First-principles data

Crystal, Space group, Case, Theory, Remark, Result, experiment
ZnCdAl4O8, #216, -, DFT (LDA), -, "longitudinal sound speed in the polycrystalline material 7.837 km/s; speed of sound (shear waves, polycrystal) 4.040 km/s; θ_D^el 629.5 K", -
NiAgCu2, #164, "(10-10) slab, 6.9 Å slab", DFT-PBE, -, workfunction 4.75 eV, -
SrCa3Sc2Ru2O12, R3, -, DFT-PBE, -, average volume per atom 12.5 Å^3/atom, -
MoSi4C5, P3m1, "N substituting for C (site 3 of 5), 1 in 20", DFT (r2SCAN), -, D(E) averaged from about 0.4 eV below to about 0.4 eV above E_F 0.229 states/eV per atom, -
BeGeAs2, #160, "(11-20) slab, 7.6 Å slab", DFT (LDA), -, average nearest-neighbor distance 2.246 Å; geometric slab thickness excluding atomic radii 6.165 Å; min. internuclear distance 2.153 Å, -
CsCd4As3, #166, "(11-20) slab, 9.0 Å slab", DFT-PBEsol, -, ionization energy 3.99 eV, -
TaTi3O8, #47, -, MACE-MPA-0 (machine-learned potential), -, average volume per atom 11.1 Å^3/atom, -
TiZr2SiO8, C2/m, -, MACE-MPA-0 (machine-learned potential), -, ΔE_f -3.13 eV atom⁻¹, -
InGa3Al2N6, Pm, "neutral Cu interstitial, 24-atom cell", DFT (r2SCAN), -, calculated width of the largest electronic gap close to E_F 1.592 eV; calculated energy gap between occupied and unoccupied states 0.000 eV, -
ZnSnCTe, #160, "(11-20) slab, 7.6 Å slab", revPBE, -, ionization energy 4.68 eV, -
wurtzite magnesium telluride, -, "(11-20) slab, 9.1 Å slab", DFT-PBEsol, -, average nearest-neighbor distance 2.739 Å; geometric slab thickness excluding atomic radii 7.268 Å; min. internuclear distance 2.718 Å, -
CdPdO2, #53, "(110) slab, 5.3 Å slab", DFT-PBE, -, conduction band minimum below the vacuum level 4.42 eV, -
cubic cadmium(II) selenide, #216, -, DFT-PBE, -, compression modulus 45 GPa, CdSe (P63mc): bulk modulus 53 GPa
monoclinic InGaO3, -, "(100) slab, 6.4 Å slab", DFT-PBEsol, -, E_surf 0.48 J m⁻², -
GeSi5, C2/m, "Sb substituting for Si (site 2 of 5), 1 in 30", DFT (LDA), -, calculated width of the largest electronic gap close to E_F 0.296 eV; calculated energy gap between occupied and unoccupied states 0.000 eV, -
MoVS4, #187, "phosphorus incorporated on the sulfur sublattice (next to 3 Mo), 1 of 16 replaced", MACE-MPA-0 (machine-learned potential), doubtful: it includes the strain energy of another functional's geometry, substitution energy E_sub 1.33 eV, -